First-principles data

compound, symmetry, method, result
ZrNiCuIn, "F-43m, no. 216", PET-OMat-S (machine-learned potential), isotropic shear modulus μ (Hill approximation) 49.00 GPa; E_VRH 130.1 GPa; single-crystal elastic constant C11 165.6 GPa; single-crystal elastic constant C12 106.0 GPa; single-crystal elastic constant C44 68.38 GPa; Poisson's ratio (Voigt–Reuss–Hill average) 0.328
Pt3S4O2, "R3, no. 146", SevenNet-0+D3(BJ) (machine-learned potential), isotropic shear modulus μ (Hill approximation) 22.39 GPa; E_VRH 61.26 GPa; maximum zone-centre vibrational frequency of the computational cell 413.1 cm^-1; energy relative to the composition-weighted average of PtO2 and PtS2 in their P-3m1 forms 170.2 meV atom⁻¹; Poisson's ratio (Voigt–Reuss–Hill average) 0.368
SrMgZnSi2, "I-4m2, no. 119", SevenNet-l3i5 (machine-learned potential), isotropic shear modulus μ (Hill approximation) 21.35 GPa; E_VRH 56.28 GPa; single-crystal elastic constant C11 74.86 GPa; single-crystal elastic constant C12 28.81 GPa; single-crystal elastic constant C13 41.82 GPa; single-crystal elastic constant C33 98.77 GPa
Y4AgZn, "P4/mmm, no. 123", MACE-MPA-0 (machine-learned potential), isotropic shear modulus μ (Hill approximation) 24.83 GPa; E_VRH 63.77 GPa; single-crystal elastic constant C11 80.63 GPa; single-crystal elastic constant C12 30.13 GPa; single-crystal elastic constant C13 38.47 GPa; single-crystal elastic constant C33 68.16 GPa
ordered Cd0.5Hg0.5Se0.25Te0.75, "R3m, no. 160", PBEsol, isotropic shear modulus μ (Hill approximation) 13.80 GPa; E_VRH 37.42 GPa; single-crystal elastic constant C11 65.86 GPa; single-crystal elastic constant C12 33.98 GPa; single-crystal elastic constant C13 29.90 GPa; single-crystal elastic constant C33 70.34 GPa
Ta2W3Nb2, "R-3m, no. 166", PET-MAD-S 1.6 (machine-learned potential), isotropic shear modulus μ (Hill approximation) 62.07 GPa; E_VRH 166.1 GPa; single-crystal elastic constant C11 261.2 GPa; single-crystal elastic constant C12 130.2 GPa; single-crystal elastic constant C13 124.2 GPa; single-crystal elastic constant C33 259.2 GPa
K3La2YTe6, "C2/m, no. 12", PET-OMAD-S (machine-learned potential), "isotropic shear modulus μ (Hill approximation) 12.60 GPa; E_VRH 32.41 GPa; maximum zone-centre vibrational frequency of the computational cell 148.4 cm^-1; energy relative to the composition-weighted average of KLaTe2 and KYTe2 in their R-3m forms 0.624 meV atom⁻¹; Poisson's ratio (Voigt–Reuss–Hill average) 0.286; speed of sound (longitudinal, polycrystalline) 2.983 km/s"
Cs2CaMgAs2, P-4m2, PET-MAD-S 1.6 (machine-learned potential), isotropic shear modulus μ (Hill approximation) 15.16 GPa; E_VRH 37.21 GPa; single-crystal elastic constant C11 50.57 GPa; single-crystal elastic constant C12 10.74 GPa; single-crystal elastic constant C13 13.42 GPa; single-crystal elastic constant C33 31.88 GPa
ordered Cd0.8Hg0.2Se0.2Te0.8, "I-4m2, no. 119", PBEsol, isotropic shear modulus μ (Hill approximation) 14.26 GPa; E_VRH 38.56 GPa; single-crystal elastic constant C11 67.20 GPa; single-crystal elastic constant C12 26.06 GPa; single-crystal elastic constant C13 37.51 GPa
Hf3V3C5N, P4/mmm, MACE-MPA-0 (machine-learned potential), isotropic shear modulus μ (Hill approximation) 162.9 GPa; E_VRH 403.3 GPa; single-crystal elastic constant C11 470.0 GPa; single-crystal elastic constant C12 190.1 GPa; single-crystal elastic constant C13 101.8 GPa; single-crystal elastic constant C33 584.2 GPa
Hg4STe3, Cm, PET-OMat-S (machine-learned potential), "isotropic shear modulus μ (Hill approximation) 13.09 GPa; E_VRH 35.08 GPa; Poisson's ratio (Voigt–Reuss–Hill average) 0.340; speed of sound (longitudinal, polycrystalline) 2.703 km/s; vt (polycrystal) 1.332 km/s; θD from the mean sound velocity 137.1 K"
Co2PtNiAlSi, "I212121, no. 24", PET-OMat-S (machine-learned potential), "isotropic shear modulus μ (Hill approximation) 37.50 GPa; E_VRH 104.1 GPa; maximum zone-centre vibrational frequency of the computational cell 413.3 cm^-1; energy relative to the composition-weighted average of Co2PtNiSi2 and Co2PtNiAl2 in their P-4m2 forms -11.16 meV atom⁻¹; Poisson's ratio (Voigt–Reuss–Hill average) 0.388; speed of sound (longitudinal, polycrystalline) 4.885 km/s"
ordered Cd0.75Hg0.25S0.75Te0.25, "Cm, no. 8", Stillinger-Weber (force field), "isotropic shear modulus μ (Hill approximation) 30.34 GPa; E_VRH 77.23 GPa; maximum zone-centre vibrational frequency of the computational cell 362.6 cm^-1; Poisson's ratio (Voigt–Reuss–Hill average) 0.273; speed of sound (longitudinal, polycrystalline) 4.066 km/s; vt (polycrystal) 2.273 km/s"
RuNiP, "P-62m, no. 189", MACE-MPA-0 (machine-learned potential), isotropic shear modulus μ (Hill approximation) 76.28 GPa; E_VRH 206.4 GPa; single-crystal elastic constant C11 337.4 GPa; single-crystal elastic constant C12 196.9 GPa; single-crystal elastic constant C13 181.7 GPa; single-crystal elastic constant C33 314.7 GPa
LiNbO3-type MgSnO3, -, PBEsol, isotropic shear modulus μ (Hill approximation) 90.56 GPa; E_VRH 229.6 GPa; single-crystal elastic constant C11 293.8 GPa; single-crystal elastic constant C12 116.0 GPa; single-crystal elastic constant C13 101.3 GPa
NaScS2, "P-3m1, no. 164", PET-OMat-S+D3(BJ) (machine-learned potential), isotropic shear modulus μ (Hill approximation) 35.16 GPa; E_VRH 87.44 GPa; single-crystal elastic constant C11 116.8 GPa; single-crystal elastic constant C12 37.85 GPa; single-crystal elastic constant C13 24.55 GPa; single-crystal elastic constant C33 106.2 GPa
ordered BaZr0.5Hf0.5O3, "P4/mmm, no. 123", PBEsol, isotropic shear modulus μ (Hill approximation) 103.4 GPa; E_VRH 257.6 GPa; single-crystal elastic constant C11 339.0 GPa; single-crystal elastic constant C12 83.59 GPa; single-crystal elastic constant C13 83.57 GPa
PdSn2, "Fm-3m, no. 225", MACE-MPA-0 (machine-learned potential), isotropic shear modulus μ (Hill approximation) 18.84 GPa; E_VRH 51.98 GPa; single-crystal elastic constant C11 113.3 GPa; single-crystal elastic constant C12 51.02 GPa; single-crystal elastic constant C44 13.30 GPa; Poisson's ratio (Voigt–Reuss–Hill average) 0.379
As4Se3, "R-3m, no. 166", rVV10, isotropic shear modulus μ (Hill approximation) 25.04 GPa; E_VRH 63.04 GPa; single-crystal elastic constant C11 103.9 GPa; single-crystal elastic constant C12 33.50 GPa; single-crystal elastic constant C13 27.91 GPa; single-crystal elastic constant C33 43.78 GPa
TaVNb2W2C6, Amm2, MACE-MPA-0 (machine-learned potential), "isotropic shear modulus μ (Hill approximation) 162.5 GPa; E_VRH 421.0 GPa; maximum zone-centre vibrational frequency of the computational cell 636.7 cm^-1; Poisson's ratio (Voigt–Reuss–Hill average) 0.295; speed of sound (longitudinal, polycrystalline) 7.103 km/s; vt (polycrystal) 3.830 km/s"
Rb3YCl6, "R-3, no. 148", PBEsol, isotropic shear modulus μ (Hill approximation) 5.18 GPa; E_VRH 13.88 GPa; single-crystal elastic constant C11 26.52 GPa; single-crystal elastic constant C12 14.54 GPa; single-crystal elastic constant C13 9.26 GPa
Hf5Co3, "P4/mmm, no. 123", SevenNet-0 (machine-learned potential), isotropic shear modulus μ (Hill approximation) 21.35 GPa; E_VRH 60.83 GPa; single-crystal elastic constant C11 168.9 GPa; single-crystal elastic constant C12 125.9 GPa; single-crystal elastic constant C13 115.7 GPa; single-crystal elastic constant C33 160.7 GPa
Ag2CuSn, "Pmmm, no. 47", PET-OMat-S (machine-learned potential), "isotropic shear modulus μ (Hill approximation) 17.80 GPa; E_VRH 49.72 GPa; Poisson's ratio (Voigt–Reuss–Hill average) 0.397; speed of sound (longitudinal, polycrystalline) 3.357 km/s; vt (polycrystal) 1.388 km/s; θD from the mean sound velocity 178.8 K"
ordered Si0.5Ge0.125Sn0.375, "P2, no. 3", GFN1-xTB (tight binding), "isotropic shear modulus μ (Hill approximation) 22.39 GPa; E_VRH 60.63 GPa; Poisson's ratio (Voigt–Reuss–Hill average) 0.354; hardness (Vickers, empirical estimate) 3.381 GPa; speed of sound (longitudinal, polycrystalline) 4.674 km/s; vt (polycrystal) 2.223 km/s"